- ZnMgS<sub>2</sub> (P-4m2): DFT-PBEsol density 3.064 g/cm³, mean distance to the nearest neighbour 2.361 Å, lattice constant a 3.882 Å, lattice constant c 5.532 Å, mean distance from the Zn site to its 4 nearest neighbours 2.339 Å